Compound & Case & Method & Remark & Kinetic energy left in the outward centre-of-mass motion of AlF2 once free of the surface, estimated for a recoil of 15.64 eV [eV] & Kinetic energy left in the outward centre-of-mass motion of AlF2 once free of the surface, estimated for a recoil of 17.38 eV [eV] \\
\hline
rearranged form of amorphous Al2O3 with F, then modified (O replaced by 2 F: 0.9 per nm²) & recoil ejection of AlF2 from the surface, kick along the outward normal to the group AlF2 as a whole, which has 2 Al-O bonds to the surface and whose Al lies 1.32 Å below the highest atom, 1.11 nm² cell at 0 K & r²SCAN molecular dynamics & not checked against measurements; a learned potential made the glass & 0.13 & 3.43 \\